ordered Hf₀.₅Zr₀.₅O₂ (Pc, monoclinic), migration of the He interstitial, an ordered alloy, path: the lowest for long-range travel within one plane, charge 0; PBEsol (remark: a rival form or path lies close; not checked against measurements); migration volume (positive if pressure raises the barrier) -2.1 Å³; slope of the migration barrier with tensile biaxial strain in the (001) plane 107 meV/%; slope of the migration barrier with tensile strain under uniaxial stress along [100] -7 meV/%